Calculated properties

polar orthorhombic (Pca21) ZrO2 with Ti on 6.25% of the cation sites, (001) film at 0% biaxial strain, one quasi-random Zr30Ti2O64 cell; r2SCAN+rVV10; average QTAIM atomic charge of Ti 2.35 e; average QTAIM atomic charge of Zr 2.69 e; average QTAIM atomic charge of O -1.33 e
Ti-doped Pbcn Hf₀.₅Zr₀.₅O₂ (6.25 cat.% Ti), εxx = εyy = -2% referred to the polar phase's (001) plane, this phase's own lowest-energy orientation, one SQS realization, Hf₁₅Zr₁₅Ti₂O₆₄; r2SCAN+rVV10; average QTAIM atomic charge of Ti 2.38 e; average QTAIM atomic charge of Hf 2.73 e; average QTAIM atomic charge of Zr 2.70 e; average QTAIM atomic charge of O -1.35 e
Ti-doped monoclinic HfO₂ (P21/c) with 12.5% of cation sites substituted, εxx = εyy = -2% referred to the polar phase's (111) plane, this phase's own lowest-energy orientation, one SQS realization, Hf₂₈Ti₄O₆₄; r2SCAN+rVV10 (remark: the monoclinic phase is strongly distorted); average QTAIM atomic charge of Ti 2.36 e; average QTAIM atomic charge of Hf 2.72 e; average QTAIM atomic charge of O -1.34 e